We ran DFT-HSE06 on an O vacancy with added NH near the interface of monoclinic HfO2(001) on amorphous SiO2 (at a depth of 0.7 Å in monoclinic HfO2 from interface 1) (remark: one site in one model) and found that its total spin moment in charge state 0 is 0.00 Bohr magnetons. We ran BEEF-vdW on rev-vdW-DF2 geometries on an ordered monolayer of the carboxylic acid C12H24O2 (R-COOH → RCOO* + H*, R = undecyl, H* on a surface anion) on bare GaN(10-10) (remark: this kind of calculation missed its lab check) and found that its molecular areal density of lowest energy per molecule (candidates 2.43, 3.04 and 4.06) is 3.04 molecules/nm². We ran RPBE//rev-vdW-DF2 on the reaction Ir(CH2CHCH2)(CO)3* → Ir(CH2CHCH2)(CO)2* + CO* on Ir(111) precovered with 5.6 CO per nm² (1.61 nm² cell) (remark: the barrier may be far too high, as the path may not begin at the reactant's lowest pose; the clean surface's value is doubtful; it binds differently on the clean surface) and found that its transition-state destabilization relative to the clean surface, both energies referenced to the gas (positive = less stable) is 2.44 eV. When a Zn atom (with a share of the trapped electrons; neighbours O at 1.94, 1.97 and 2.01 Å; nearest metal In at 2.88 Å; 4.53 Å from the defect) at interstitial H (charge -1; as a hydroxyl; nearest metals Zn at 2.5 Å, In at 2.7 Å, In at 2.9 Å, In at 2.9 Å and In at 3.1 Å) in non-crystalline In-Zn oxide of metal composition In:Zn = 5:1 is calculated with HSE06 on r2SCAN geometries (remark: such values missed their lab check; a learned potential made the glass; it may ionize in a larger cell; metals trap two of the electrons, and in HSE06 such forms are almost never as stable as charge +1; includes a lasting rearrangement of the glass; the sign means little, as η is near 1), the ⁶⁷Zn NMR quadrupolar coupling parameter C_Q is -23.3 MHz and the ηQ is 0.90. When a bilayer of BiTeI (Te-Bi-I from the bottom) on BiTeI (I-Bi-Te from the bottom) in AcB CaB stacking (stacking sequence read from the bottom up, capital letters denote anions) is calculated with optB86b-vdW (remark: not checked against measurements), the valence band edge Ev relative to the vacuum above the top surface is -5.651 eV and the conduction band edge Ec relative to the vacuum level on the upper side is -4.516 eV. When a surface Zn atom (bonded to 4 O; 1.2 Å below the adsorbate-free surface's top heavy atom) beside intact adsorbed H2S on hydroxylated wurtzite ZnO(0001) (5.6 bridging OH/nm²) (at a coverage of 0.92/nm²) is calculated with PBEsol ΔSCF on r2SCAN+rVV10 geometries (remark: its lab check passed, but had no case like this; the slab has an unscreened polarization field; the slab's own field lowers the top's lines by roughly 0.2 eV against the substrate's; at best metastable, as a reacted form is lower; a bond of the surface opens), the Zn 2p3/2 binding energy shift relative to the substrate peak is -0.01 eV. When a shorted capacitor of polar (Pca21) Hf0.5Zr0.5O2 (001) on Ti-ended TiN(111) and under Ta(110) (8 cation planes thick, ordered alloy, rock-salt TiN and bcc Ta strained to fit the film, abrupt single-domain model, polarization counted from cubic fluorite) is calculated with RPBE on r2SCAN+rVV10 geometries (remark: not checked against measurements; such voltages were far off in lab checks, mostly with the wrong sign), the built-in voltage Vbi (top minus bottom electron barrier, D = 0) is 0.62 V. When Sc substituting for Si next to P substituting for Si in 4H-carborundum in P6_3mc (4H polytype, charge +1, spin 1/2, on the quasi-cubic site of Si and the quasi-cubic site of Si, about C1 symmetry, nucleus: Si with 4 C at 1.87 to 1.88 Å, 1.87 Å from the atom with the most spin) is calculated with PBEsol on HSE06 geometries (remark: the isotropic part lacks core polarization), the ²⁹Si Fermi contact term is 14.2 MHz and the b(²⁹Si) (A∥ = a + 2b) is -0.95 MHz. We ran PBEsol + Kubo-Greenwood on B atoms randomly occupying interstitial sites in ruthenium monoaluminide in Pm-3m (mean over directions with stationary atoms, 11.8 defects for every 100 sites of the host lattice) (remark: not checked against measurements) and found that its residual resistivity ρ0 is 41.1 uOhm cm and its residual electrical resistivity normalized by defect concentration is 3.5 μΩ cm per % of sites. When the gas-phase ligand exchange Zr(CH3)2Cl2 + Al(CH3)3 → Zr(CH3)3Cl + Al(CH3)2Cl is calculated with collision-limit rate theory on PBE0-D3(BJ)//ωB97X-D3(BJ) (remark: not checked against measurements; no saddle was found, and the real rate may be far lower), the log10 of an upper bound on the high-pressure-limit rate coefficient in cm³ molecule⁻¹ s⁻¹ at 100 °C is -13.9, the log10 of an upper bound on the high-pressure-limit rate coefficient in cm³ molecule⁻¹ s⁻¹ at 200 °C is -12.8, the log10 of an upper bound on the high-pressure-limit rate coefficient in cm³ molecule⁻¹ s⁻¹ at 300 °C is -12.1 and the log10 of an upper bound on the high-pressure-limit rate coefficient in cm³ molecule⁻¹ s⁻¹ at 400 °C is -11.5. When the band of the Al-O stretch of OH bonded to two Al (5 modes per cell) at the reacting site before the step O-H* + O-HfCl3* → (O)2HfCl2* + HCl (earlier: HfCl4 binds at O-H and loses Cl as HCl) on hydroxylated α-Al2O3(0001) with a bridging OH density of 15.3 nm⁻² (supercell cross-section 1.4 nm²) is calculated with DFT-PBEsol (remark: not checked against measurements; less sure, as it couples to atoms that were held; rough, from few k-points), the infrared intensity per cell, sum of the two in-plane polarizations is 930 km/mol. When Ti substituting for Hf next to Sc substituting for Hf in hafnium zirconate in Pc (polar orthorhombic phase, Hf and Zr in alternate (001) planes, charge 0, spin 1/2, about C1 symmetry, nucleus: Zr with 7 O at 2.02 to 2.29 Å, 2.28 Å from the atom with the most spin) is calculated with DD-PBE0 on HSE06 geometries (remark: hardly checked against measurements for such a metal; a lower, rearranged state exists; the isotropic part lacks core polarization), the axial hyperfine parameter b of ⁹¹Zr (defined by A∥ = a + 2b) is -0.38 MHz. We ran DFT-r2SCAN on an O atom (bonded to 3 In; 2.54 Å from the defect) at interstitial H (charge -1; as H on metal; nearest metals Ga at 1.8 Å, In at 2.1 Å, In at 2.4 Å, In at 3.3 Å and Ga at 3.5 Å) in non-crystalline In-Ga oxide of metal composition In:Ga = 1:2 (remark: not checked against measurements; a learned potential made the glass; usually not the lowest form at this charge; includes a lasting rearrangement of the glass; without the cell's charged background, about 0.2 eV higher per unit of positive charge; with the core hole its sign may differ) and found that its initial-state O 1s core-level binding energy shift relative to the O average in the defect-free film is -0.30 eV and its initial-state O 1s core-level shift (CLS) from the same atom's binding energy in the pristine structure is -0.48 eV. We ran rev-vdW-DF2 on an ordered monolayer of the alkyne C20H38 (R-C≡CH → RCC* + ½ H2, R = octadecyl) on Pt(111) (clean surface) (surface density 5 molecules per nm², 1 in each cell) (remark: this kind of calculation missed its lab check; such changes were mostly too negative) and found that its work-function modification Δϕ due to the coating is -2.03 eV. When Al substituting for La in hexagonal lanthanum sesquioxide in P-3m1 (charge -1, spin 1/2, about Cs symmetry, nucleus: La with 7 O at 2.35 to 2.70 Å, 8.62 Å from the atom with the most spin) is calculated with DFT-HSE06 (remark: the cell is far too small for this state), the Voronoi spin population of the atom is 0.003 electrons, the d contribution to the site's PAW-sphere spin magnetisation is 0.002 electrons and the f-projected spin magnetization within the atom's PAW sphere is 0.001 electrons. We ran rev-vdW-DF2 on the band of the Ru-C stretch of CH2 bonded to C and Ru (mixed with the skeletal bend at CH bonded to two C, Pt and Ru; one mode per cell) at the reacting site after the step Pt(MeCp)Me3 → C9H15Pt* + H* (Pt(MeCp)Me3 dissociates at a C-H bond of the ring's methyl) on bare Ru(0001) (1.0 nm² cell) (remark: the product may have lower forms) and found that its mean bond distance of the stretching bonds is 2.176 Å. When Co substituting for Zr in monoclinic zirconium(IV) oxide (+2 charge state, S = 5/2, symmetry close to C1) is calculated with DFT-HSE06 (remark: a lower, rearranged state exists; the ground state is unsure), the total spin-up minus spin-down population of the Co atoms is 2.57 electrons, the total spin-up minus spin-down population of the O atoms is 2.48 electrons and the total spin-up minus spin-down population of the Zr atoms is -0.04 electrons. We ran a mean-field microkinetic model on r2SCAN+rVV10//rev-vdW-DF2 (worse than guessing on published processes) on thermal (plasma-free) ALD of W on W(110), WOCl4 + NH3 chemistry (doses: 10 Pa for 2 s then 100 Pa for 10 s, with 5 s purges) (remark: this model missed its lab check; saturation is unsure, as dense layers rebuild the surface; no growth of W; that may be false, as this functional puts deposition too far uphill) and found that its net growth per cycle (GPC) of W at 100 °C is 0.00 atoms/nm² and its net growth per cycle (GPC) of W at 300 °C is 0.00 atoms/nm². We ran harmonic transition-state theory on RPBE//rev-vdW-DF2 on the reaction AlH(EtCp)* → AlH* + (EtCp)* on Al-terminated Ni2Al3(10-11) and found that its log10 of the forward rate coefficient in s⁻¹ at 200 °C is 6.2, its log10 of the forward rate coefficient in s⁻¹ at 300 °C is 7.3, its log10 of the forward rate coefficient in s⁻¹ at 400 °C is 8.1 and its log10 of the reverse rate constant in s⁻¹ at 300 °C, per site at unit coverages is 4.6. When the complex of MoO(CH3)4 with Al(CH3)2Cl formed when MoO(CH3)3Cl and Al(CH3)3 exchange ligands in the gas phase (in the singlet electronic state) is calculated with ωB97M-V//ωB97X-D3(BJ) (ωB97X-V for some structures) (remark: not checked against measurements), the enthalpy at 298 K with respect to the infinitely separated reactants is -117.9 kJ mol⁻¹. When Na substituting for Sr next to Na substituting for Sr in tetragonal strontium titanium trioxide (charge -1, spin 1/2, about C1 symmetry, nucleus: O with 2 Ti at 2.07 Å and 2 Sr at 2.75 to 2.79 Å, with the most spin) is calculated with DD-PBE0 on HSE06 geometries (remark: this charge is never the stable one; some of the distortion may be the host's own), the isotropic ¹⁷O hyperfine constant A_iso is -34.0 MHz, the axial component of the ¹⁷O hyperfine tensor, (A∥ − A_iso)/2 is -102 MHz, the ¹⁷O NQCC is -11.8 MHz and the Voronoi spin population of the atom is 0.682 electrons. When N on Si's site with added H near the interface of SiO2 on Si(001) (model 2) (0.8 Å into the amorphous SiO2 from interface 1) is calculated with DFT-HSE06 (remark: one site in one model; includes a wider rearrangement of the stack; its rebonding leaves an atom further out short of a bond; its depth differs with its charge; not checked against measurements), the ΔE_pass (molecular H2 reference, EF at Si midgap, negative if exothermic) is -1.62 eV. We ran ωB97M-V/SMD//B3LYP-D4 on HBr-mediated In–P bond scission in the InP model cluster In(OH)2(H2O)-PH2 in water (with 3 extra waters treated explicitly, 1 mol L⁻¹ preassembled etchant, metal first coordinates the incoming group) (remark: this method missed its lab check; includes the metal's uptake of water; the metal may hold too few waters) and found that its electronic energy ΔE of intermediate 1 (bond unbroken, new ligand other than H₂O on the metal centre) with respect to the free reactants is -137.1 kJ mol⁻¹, its ΔE_elec of transition state TS2 (3-fold H transfer) vs. separated reactants is -37.1 kJ mol⁻¹, its IM2 electronic energy vs. isolated reactants (non-water ligand added to metal, target bond unbroken) is -93.3 kJ mol⁻¹ and its E_elec(TS3, In–P cleavage) − ΣE_elec(isolated reactants) is -94.5 kJ mol⁻¹. We ran harmonic transition-state theory on RPBE//rev-vdW-DF2 on the reaction Al(N(CH3)2)3* + ZrCpCl3* → Al(N(CH3)2)3Cl* + ZrCpCl2* on Al-terminated D023-ZrAl3(110) and found that its log10 of the site-normalized forward rate constant in s⁻¹ at unit coverages, 200 °C is -2.1, its log10 of the site-normalized forward rate constant in s⁻¹ at unit coverages, 300 °C is 0.5, its log10 of the site-normalized forward rate constant in s⁻¹ at unit coverages, 400 °C is 2.2 and its log10 of the reverse rate constant in s⁻¹ at 300 °C, per site at unit coverages is 1.5. When the reaction in which H2SO5 oxidises the Ge–Ge bond of the germanium model fragment Ge(GeH3)(OH)2-GeH3 in an aqueous medium (nonconcerted oxidation, 3 additional explicit H₂O, 1 M preformed etchant complex) is calculated with PBE0-D3(BJ)/SMD//B3LYP-D4 (remark: this method missed its lab check; the change with temperature is unreliable; ωB97M-V's barriers for Ge and SiGe are far above those from measured etch rates), the log10 of the pseudo-first-order Eyring rate constant per bond in s⁻¹ at 80 °C and 1 mol/L preassociated etchant is -1.0 and the log10 of the pseudo-first-order Eyring rate constant per bond in s⁻¹ at 130 °C and 1 mol/L preassociated etchant is -0.4. When one impact of a neutral 25 eV F atom on amorphous SiO2 with fluorine, reconstructed (normal incidence, impact parameters 0.56 Å to F (1.4 Å deep) and 0.92 Å to Si (2.3 Å deep), slab at 0 K, depth measured from the topmost host atom, positive inward) is calculated with r2SCAN molecular dynamics (remark: one trajectory, not a mean; a learned potential made the glass), the Ek(projectile) at t = 0.6 fs is 25.02 eV, the Ek(projectile) at t = 4.5 fs is 25.05 eV, the Ek(projectile) at t = 8.5 fs is 23.96 eV, the Ek(projectile) at t = 13.8 fs is 9.11 eV, the Ek(projectile) at t = 21.3 fs is 6.22 eV and the Ek(projectile) at t = 29.9 fs is 3.91 eV. We ran PBEsol on r2SCAN geometries on Be substituting for Ti in titanium aluminum nitride (Ti2AlN) in P6_3/mmc (remark: not checked against measurements) and found that its heat of solution of beryllium (references: bulk Be and bulk Ti) is 2.69 eV. When Mn-for-Si substitution at the CSL interface of tetragonal WSi2(110) and TiN(111) (Ti-terminated) (0.71 nm² of interface per solute atom, surface cell ratio 4:9, relative rotation 0.2°, residual TiN strain 1.2% / 0.4%) is calculated with RPBE (remark: the same calculation in r2SCAN missed its lab check; an idealized interface, with no sites tried inside the TiN; the conductor would break within itself first), the Δ(2γ_int) per solute atom in the Rice-Wang model, solute on the TiN fracture surface (negative = embrittling) is 1.02 eV. We ran DFT-r2SCAN on an In atom (bonded to 6 O at 2.09 to 2.51 Å) in amorphous-phase In2O3 (defect-free quenched configuration #7) (remark: such values missed their lab check, which had only other elements; a learned potential made the glass) and found that its quadrupole coupling constant C_Q of ¹¹⁵In is 284 MHz and its ηQ is 0.67. When H in an interstitial position next to Ca substituting for Hf in baddeleyite-type hafnium(IV) oxide (μ_tot(q = 0) = 1 μB, μ_tot(q = -1) = 0 μB) is calculated with DFT-r2SCAN (remark: one charge is never the lowest (negative U)), the ΔQ (0/-1) is 2.70 amu^½ Å and the maximum ionic displacement between the 0 and -1 charge states is 0.20 Å. When a Ga atom (bonded to 4 O and 1 H; to 5 O without the defect; 1.99 Å from the defect) at an O vacancy holding two H (charge +2; as one H on metal and a hydroxyl; the missing O was bonded to 3 Ga; nearest metals Ga at 1.8 Å, Ga at 2.0 Å, Ga at 2.2 Å, Ga at 3.1 Å and Zn at 3.6 Å) in non-crystalline Ga-Zn oxide of metal composition Ga:Zn = 5:1 is calculated with LAK on r2SCAN geometries (remark: such values missed their lab check; a learned potential made the glass), the ⁷¹Ga quadrupolar coupling constant C_Q is -18.5 MHz. We ran DFT-r2SCAN on a Ga atom (neighbours O at 1.82, 1.85, 2.09 and 2.10 Å; H at 1.55 Å; nearest metal In at 3.20 Å; 1.55 Å from the defect) at an O vacancy holding one H (charge -1; as H on metal; the missing O was bonded to 1 In and 2 Ga; nearest metals Ga at 1.7 Å, Ga at 1.9 Å, In at 1.9 Å, In at 3.2 Å and In at 3.3 Å) in amorphous In-Ga oxide (In:Ga = 2:1) (remark: such values missed their lab check; a learned potential made the glass; it may ionize in a larger cell; metals trap two of the electrons, and in HSE06 such forms are almost never as stable as charge +1) and found that its ⁷¹Ga quadrupolar coupling constant C_Q is -33.9 MHz and its ηQ is 0.76.